Calculations on Ti4SnS8 (space group R-3m) with r²SCAN yield a total spin magnetic moment with spin-orbit coupling of 0.81 μB per formula unit.

With r²SCAN, we obtain for WPd12 (space group Im-3) an absorption cross section per unit volume of a small sphere in water from 400 to 700 nm of 12 μm²/μm³ and an absorption cross section per unit volume of a small sphere in water from 700 to 1350 nm of 4.6 μm²/μm³.

With r²SCAN, we obtain for Mn3Pd12Ag (space group P4/mmm) a calculated energy gap of 0.0 eV.

With r²SCAN, we obtain for Ca4ScHf3As8 (space group R-3m) an average volume of calcium atoms by Bader partitioning of 13.7 Å^3, an average volume of scandium atoms by Bader partitioning of 11.2 Å^3, an average volume of hafnium atoms by Bader partitioning of 14.3 Å^3 and an average volume of arsenic atoms by Bader partitioning of 32.2 Å^3.